180°-twisted PtSe$_{2}$ bilayer with AbC AcB stacking, notation starts at the bottom, capitals mark anions, charge added by symmetric dual gating, carriers thermalized at 300 K, structure kept fixed, step is the potential change from the lower vacuum to the upper, each extrapolated to the plane centered between the outermost atoms
functional: r2SCAN+rVV10
remark: this method missed its lab check
potential step at a hole density of 3×10¹³ cm⁻²: 75.0 mV
potential step at a hole density of 1×10¹³ cm⁻²: 78.7 mV
potential step at a hole density of 0.3×10¹³ cm⁻²: 80.0 mV
potential step at zero carrier density: 80.6 mV
electrostatic potential difference across the stack at an electron concentration of 0.3×10¹³ cm⁻²: 78.7 mV
electrostatic potential difference across the stack at an electron concentration of 1×10¹³ cm⁻²: 74.4 mV

the reaction Ru(PF2)2(PF3)* → Ru(PF2)2* + PF3* on Ru(0001)
functional: rev-vdW-DF2
breaking Ru-F bond distance at the TS: 2.75 Å
ν$_{imag}$ of the transition state (magnitude, slab frozen): 85 1/cm
net adsorbate charge at the transition state from Bader analysis: -0.43 e
ZPE correction to the forward barrier: -0.01 eV

amorphous In-Ga-Zn oxide (In:Ga:Zn = 1:3:2), O atom (bonded to 2 Ga and 2 Zn; 2.23 Å from the defect) at an O vacancy holding one H (charge -1; as H on metal; the missing O was bonded to 1 Ga and 3 Zn; nearest metals Ga at 1.6 Å, Zn at 1.6 Å, Ga at 2.0 Å, Ga at 3.2 Å and Ga at 3.3 Å)
functional: r²SCAN
remark: such values missed their lab check; a learned potential made the glass; it may ionize in a larger cell; metals trap two of the electrons, and in HSE06 such forms are almost never as stable as charge +1
¹⁷O quadrupole coupling C_Q (eQV_zz/h): 3.55 MHz
EFG asymmetry parameter η: 0.83

the reaction SiCl2SiCl3* → SiCl3* + SiCl2* on Si-terminated C54-TiSi2(111)
functional: RPBE//rev-vdW-DF2
remark: not checked against measurements
reaction energy at infinite separation of the adsorbed species: -0.16 eV

N on O's site in amorphous In-Ga-Zn oxide (In:Ga:Zn = 2:3:1), at an O site originally bonded to Ga at 1.85 Å, Ga at 2.02 Å, In at 2.09 Å
functional: HISS
remark: a learned potential made the glass; not checked against measurements, and a related check on crystals missed; a single hole may be bound too weakly; one site in one model
charge-state transition level (0/+1) under the CBM: 0.76 eV
charge-state transition level (0/+1) referenced to the VBM: 2.88 eV

β-Si$_{3}$N$_{4}$ (space group P6$_{3}$/m), gold at an interstitial site ($\mathrm{Au_{i}}$), charge 0, spin 1/2, about C3h symmetry, nucleus: Si with 4 N at 1.72 to 1.75 Å, 3.09 Å from the atom with the most spin, mean of 6 alike
functional: DD-PBE0 on HSE06 geometries
remark: the isotropic part lacks core polarization
A$_{iso}$(²⁹Si): -0.85 MHz
A$_{dip}$(²⁹Si) (A∥ = A$_{iso}$ + 2A_dip): -0.55 MHz

NH adlayer on the N-terminated ε-TaN(10-11) surface, surface cell area 1.12 nm²
functional: rev-vdW-DF2
remark: the surface itself rearranges; a forced packing, past saturation; lies above a mixture of thinner and denser layers in rev-vdW-DF2
Φ at 14.3 adsorbates per nm²: 3.74 eV
Δq$_{Bader}$ per adsorbate (mean, negative for electron gain) at 14.3 nm⁻²: -0.77 e

O vacancy near the interface of nitrided SiO2 on Si(001), 1.2 Å into the amorphous SiO2 from interface 1, total charge 0, reaction: Si-Si + H2 → Si-H + H-Si
functional: r2SCAN+rVV10
remark: one path at one site in one model; not checked against measurements
IS energy referenced to the separated reactants, neutral site and gas-phase H$_{2}$: -0.07 eV
apparent activation energy relative to the separated neutral site and gas-phase H$_{2}$: 2.27 eV
final-state energy relative to the isolated neutral site and gas-phase H$_{2}$: 0.13 eV

4H-SiC, carbon-site calcium ($\mathrm{Ca_{C}}$), 2b site, CN = 4 (Si), d$_{avg}$ = 1.88 Å
functional: HSE06
remark: a charge may not be stable
photoluminescence linewidth at 300 K for recombination of a valence-band hole with the defect in charge state +1: 0.40 eV

gaseous TaH2Cl, name: chlorodihydridotantalum
functional: ωB97M-V without VV10//ωB97X-D3(BJ)
remark: not checked against measurements
mean static electronic polarisability: 9.52 Å3

dissociation of adsorbed NH$_{3}$ into adsorbed NH$_{2}$ and H on Mo(110) with 1.7 preadsorbed Cp ligands per nm², surface cell area 1.75 nm²
functional: harmonic transition-state theory on r2SCAN+rVV10//rev-vdW-DF2
remark: the same calculation in rev-vdW-DF2 missed its lab check on clean surfaces' barriers; any barrier to entering the layer is left out
log10 of the reactive sticking coefficient at 300 °C, neglecting site blocking by the layer: -0.5

GaN, gallium-site antimony ($\mathrm{Sb_{Ga}}$), net spin moment: 1 μB for charge +1, 0 μB for charge 0
functional: HSE06
remark: such energies were too low in their lab check
vertical photoionization energy for electron emission from charge state 0: 1.87 eV
vertical luminescence energy for valence-band hole capture, initial defect charge 0: 1.34 eV

H on O's site in a stack of amorphous Al2O3 between TiN(001) electrodes with 5.2 more O per nm², 1.8 Å from the electrode's outer plane at interface 1, at a site bonded to 2 Al + 1 Ti, 8.6×10¹³ per cm²
functional: HSE06
remark: one site in one model; only its sign was checked against measurements
ΔΦ$_{B}$,n (> 0 when the effective work function increases): -0.14 eV

Os$_{5}$Sc$_{2}$B$_{4}$ (space group Pbam), DFT-r2SCAN optimised structure, c$_{0}$ < a$_{0}$ < b$_{0}$
functional: PBEsol + Boltzmann transport with a constant mean free path
remark: not checked against measurements
transverse orbital magnetoresistance Δρ/ρ at Bλ = 100 T nm (averaged over three axes): 0.79 %
transverse orbital magnetoresistance Δρ/ρ at Bλ = 1000 T nm (averaged over three axes): 41 %
longitudinal orbital magnetoresistance Δρ/ρ at Bℓ = 100 T nm, averaged over three axes: 0.22 %
longitudinal orbital magnetoresistance Δρ/ρ at Bℓ = 1000 T nm, averaged over three axes: 7.9 %

SnNiY (space group Pnma), r²SCAN geometry, b < a < c setting
functional: PBEsol + Boltzmann transport with a constant mean free path
remark: the same calculation in r2SCAN missed its lab check; so anisotropic that a polycrystal's value can lie far from the mean
Hall carrier concentration n$_{H}$ at 295 K (from the magnitude of the mean R$_{H}$): 2.47 ×10²² cm⁻³
Hall mobility per nanometre of carrier mean free path (T = 295 K): 1.44 cm²/(V s)

Au (space group Fm-3m), free-standing 0.99 nm diameter [111] nanowire, 31 atoms per repeat, 300 K, current along the wire
functional: RPBE on rescaled r2SCAN geometries
remark: not checked against measurements
ballistic conductance G$_{b}$ with E$_{F}$ shifted by -0.2 eV: 3.79 G₀
ballistic conductance G$_{b}$ with E$_{F}$ shifted by -0.1 eV: 6.69 G₀
ballistic conductance G$_{b}$ with E$_{F}$ shifted by +0.1 eV: 6.32 G₀
ballistic conductance G$_{b}$ with E$_{F}$ shifted by +0.2 eV: 5.99 G₀

amorphous InGaZnO_x (In/Ga/Zn molar ratio 3/1/1), Ga atom (neighbours O at 1.82, 1.83, 1.86 and 1.94 Å; nearest metal In at 2.91 Å; 2.67 Å from the defect) at interstitial H (charge +1; as a hydroxyl; nearest metals Zn at 2.4 Å, In at 2.6 Å, Ga at 2.7 Å, In at 3.1 Å and In at 3.1 Å)
functional: LAK ΔSCF on r2SCAN geometries
remark: not checked against measurements; a learned potential made the glass; without the cell's charged background, about 0.2 eV higher per unit of positive charge
Ga 2p binding energy relative to the average for gallium in the defect-free film: 0.27 eV

dissociative ionization of gas-phase SiCl$_{2}$Br$_{2}$ by electron impact to give SiClBr$_{2}$⁺ + Cl + 2e⁻
functional: B2GP-PLYP-D3(BJ)//ωB97X-D3(BJ)
remark: not checked against measurements
minimum energy thermochemically required for the reaction at 0 K: 12.12 eV

an isolated pair of neutral Mg atoms, lowest electronic state found, relative to the separate atoms
functional: scalar-relativistic Hartree-Fock
remark: not checked against measurements
interatomic potential at 0.35 Å: 975.2 eV
interatomic potential at 0.4 Å: 700.3 eV
interatomic potential at 0.45 Å: 523.1 eV
interatomic potential at 0.5 Å: 406.3 eV
interatomic potential at 0.6 Å: 270.6 eV
interatomic potential at 0.7 Å: 164.3 eV

baddeleyite-type HfO$_{2}$, hafnium-site manganese ($\mathrm{Mn_{Hf}}$), net spin moment: 5 μB for charge +2, 4 μB for charge +1
functional: HISS
remark: the spin is unsure; such values missed their lab check
vertical emission energy for radiative electron capture at charge state +2: 4.52 eV

amorphous In-Ga-Zn oxide (In:Ga:Zn = 2:1:2), Zn atom (bonded to 4 O; 3.15 Å from the defect) at interstitial H (charge +1; as a hydroxyl; nearest metals Zn at 2.4 Å, In at 2.5 Å, Ga at 2.5 Å, Ga at 2.5 Å and Zn at 2.6 Å)
functional: LAK on r2SCAN geometries
remark: such values missed their lab check; a learned potential made the glass
⁶⁷Zn C_Q: 33.6 MHz

zinc-blende Al$_{0.67}$Sc$_{0.33}$N co-doped with 2.08% Ca on the cation sublattice and 2.08% O on the anion sublattice, zero stress, one Al$_{31}$Sc$_{16}$CaN$_{47}$O special quasirandom structure (SQS)
functional: r²SCAN
remark: not checked against measurements
a lattice parameter: 4.553 Å

reaction in water of the NH$_{2}$O⁻ anion with the silicon nitride model compound SiF$_{3}$-NHSiH$_{3}$ to break the Si–N bond, with 3 extra explicit water molecules and 1 M etchant, via an associative route
functional: ωB97M-V/SMD//B3LYP-D4
remark: this method missed its lab check; in ωB97M-V/SMD it lies below a neighboring minimum, so is no barrier from that side
free energy of the H-transfer transition state TS4 relative to the isolated reactants at 25 °C: -37.1 kJ/mol
ΔG (separated reactants → TS5, H transfer, T = 25 °C): -52.0 kJ/mol

the gas-phase oxidative addition CuCl + NH3 → CuH(NH2)Cl
functional: r2SCAN-D4//ωB97X-D3(BJ)
remark: the same calculation in ωB97M-V missed its lab check on activation energies
activation enthalpy at 298 K relative to the separated reactants on the triplet surface: 193.5 kJ/mol

ZrHfO$_{4}$ (space group Pc), hafnium-site copper ($\mathrm{Cu_{Hf}}$), polar orthorhombic phase, Hf and Zr in alternate (001) planes, charge 0, spin 3/2, about C1 symmetry, nucleus: O with 1 Cu at 2.03 Å, 1 Hf at 2.36 Å and 1 Zr at 2.37 Å, 2.03 Å from the atom with the most spin
functional: r2SCAN on HSE06 geometries
remark: a lower, rearranged state exists
e²qQ/h for ¹⁷O: -12.1 MHz
atomic spin population (Voronoi partitioning): 0.907 electrons

gas-phase DEA reaction SeH(NH$_{2}$) + e⁻ → Se(NH$_{2}$)⁻ + H
functional: r2SCAN-D4//ωB97X-D3(BJ)
remark: not checked against measurements
minimum energy thermochemically required for the reaction at 0 K: 1.44 eV

Mo-doped polar orthorhombic (Pca2_1) HfO$_{2}$ with Mo on 6.25% of the cation sites and compensating vacancies on 3.12% of the cation sites, cell and ions relaxed to zero stress, single Hf$_{29}$Mo$_{2}$O$_{64}$ SQS cell, single-domain state, 1 along the long axis, 3 along P measured from the fluorite phase
functional: r2SCAN+rVV10
clamped-ion piezoelectric coefficient e33: 0.58 C/m²
e33^int: -2.23 C/m²
clamped-ion component C33 of the elastic tensor: 444 GPa

AlN (wurtzite), Ca content 8.33% and Si content 8.33% of cation sites, (0001) film, +1% biaxial strain, one Al$_{40}$Ca$_{4}$Si$_{4}$N$_{48}$ SQS, single-domain
functional: r2SCAN+rVV10
remark: not checked against measurements
elastic stiffness constant C$_{11}$: 339 GPa
elastic stiffness constant C$_{12}$: 120 GPa
elastic stiffness constant C$_{13}$: 109 GPa
elastic stiffness constant C$_{33}$: 309 GPa
elastic stiffness constant C$_{44}$: 109 GPa

non-crystalline Ga$_{2}$O$_{3}$, O atom (bonded to 3 Ga; 2.70 Å from the defect) at interstitial H (charge -1; as H on metal; nearest metals Ga at 1.5 Å, Ga at 2.7 Å, Ga at 2.9 Å, Ga at 3.1 Å and Ga at 3.4 Å)
functional: LAK on r2SCAN geometries
remark: such values missed their lab check; a learned potential made the glass; usually not the lowest form at this charge
¹⁷O quadrupole coupling C_Q (eQV_zz/h): 3.62 MHz

(-111) facet of monoclinic ZrO$_{2}$ hydroxylated to 4.5 bridging OH sites per nm², band of the O-H stretch of OH bonded to two Zr (the lower in wavenumber of 2 such; one mode per cell) at the reacting site after the step O-H* + MoO2Cl2 → O-MoO2Cl* + HCl, cell area 1.3 nm²
functional: PBEsol
remark: not checked against measurements; the product may have lower forms
integrated IR absorption intensity per cell, polarised along the surface normal: 8.8 km/mol

indium gallium oxide (amorphous, 1 In per 1 Ga), O atom (bonded to 1 In and 2 Ga; 3.96 Å from the defect) at interstitial H (charge +1; as a hydroxyl; nearest metals Ga at 2.4 Å, In at 2.6 Å, Ga at 2.9 Å, In at 3.0 Å and In at 3.2 Å)
functional: r²SCAN
remark: such values missed their lab check; a learned potential made the glass
¹⁷O quadrupole coupling C_Q (eQV_zz/h): 5.10 MHz
EFG asymmetry parameter η: 0.41

gaseous Bi(SH)3
functional: PBE0-D3(BJ)
Bi-S bond distance, center to ligand: 2.518 Å
IAO charge on the central Bi: 0.79 e
QTAIM charge on the central Bi: 1.15 e